Crystal	Case	Theory	Remark	Smallest-magnitude principal value of the ¹⁷O hyperfine tensor [MHz]	Intermediate-magnitude principal value of the ¹⁷O hyperfine tensor [MHz]	¹⁷O principal hyperfine coupling constant (largest in magnitude) [MHz]	A_iso^core(¹⁷O) [MHz]
m-ZrO2	substitutional As on the O site, charge 0, spin 1/2, on the O site with 3 Zr at a mean 2.09 Å, about C1 symmetry, nucleus: O with 4 Zr at 2.14 to 2.36 Å, 3.02 Å from the atom with the most spin	HSE06 hybrid DFT	this charge is never the stable one	-11.5	-11.7	-21.2	2.37
alpha-quartz SiO2	pair made of substitutional C on the Si site and substitutional Ge on the Si site, charge -1, spin 1/2, about C1 symmetry, nucleus: O with 1 C at 1.32 Å and 1 Ge at 2.00 Å, 2.0 Å from the atom with the most spin	HSE06 hybrid DFT	this charge is never the stable one	-108	-108	-205	25.2